Simulation summary

When the Fe-Pt-Ni compound Fe₂PtNi (space group Pmmm) is calculated with GGA-PBE, the N(E) within ~0.2 eV of EF is 0.649 states/eV per atom, the ⟨vF⟩ is 4.145 10⁵ m/s, the spin polarization near the Fermi level is -50.76 % and the highest spin moment of any atom is 2.821 Bohr magnetons. We ran GGA-PBEsol on PtNiGeSi (space group P2₁/m) and found that its a is 5.314 Å, its unit-cell parameter b is 3.537 Å, its cell length c is 5.994 Å, its mass per unit volume is 10.45 g/cm³, its mean nearest-neighbor separation is 2.361 Å and its lattice angle β of the conventional cell is 90.11 degrees.